Simulation summary

Task: estimate the PBEsol result for Ti2GaC MAX phase (P63/mmc) (+3.6% shear strain between [0001] and [11-20]).
Answer: mean nearest-neighbour distance 2.252 angstrom, distance from titanium to the closest atom in its first coordination shell 2.084 angstrom and first-shell Ti bond distance (max.) 2.104 angstrom

Task: estimate the LDA result for WTeO3Se3 (No. 35) (2 GPa).
Answer: density of states N(E) averaged over approximately EF ± 0.2 eV 0.636 states/eV per atom